The recoil ejection of MoF from the surface of surface obtained by adding 7.2 F atoms per nm² to bare Mo(110) (kick along the outward normal to the group MoF as a whole with ligands that it shared with its neighbours, which has 10 Mo-Mo, 1 Mo-F and 2 F-Mo bonds to the surface and whose Mo lies 1.40 Å below the highest atom, 0.84 nm² cell at 0 K, one trajectory after a recoil of 9.206 eV) was studied in r2SCAN molecular dynamics, where its magnetic moment within the MoF's atomic spheres (at 158.82 fs) equals 3.87 μB, its magnetic moment within the MoF's atomic spheres (at 211.13 fs) equals 3.98 μB and its magnetic moment within the MoF's atomic spheres (at 279.78 fs) equals 3.94 μB.